r2SCAN gives the (101) surface plane of Ni₅Ge₃ (C2/c) (spin-unpolarized) a work function of 4.91 eV.
r2SCAN gives the (001) surface plane of Sc₅GaS₄ (I4/m) a work function of 3.22 eV.
PBEsol gives the (331) surface plane of Ir₂HfIn (Fm3̄m) a work function of 4.03 eV.
r2SCAN predicts that the (001) surface plane of Ba₂Y₂Sc₆Zn₂In₂O₃ (I4/mmm) has a work function of 1.78 eV.
r2SCAN predicts that the (101) surface plane of Sr₅Ge₃ (P4/ncc) has a work function of 2.57 eV.
r2SCAN+rVV10 predicts that the (112̄8) surface plane of Cs₂Au (P6₃/mmc) has a work function of 1.96 eV.
r2SCAN gives the (001) surface plane of Ru₂GeSi (Pmma) a work function of 4.79 eV.
r2SCAN predicts that the (10-12) surface of Co3Al2Si (P-3m1) has a work function of 4.81 eV.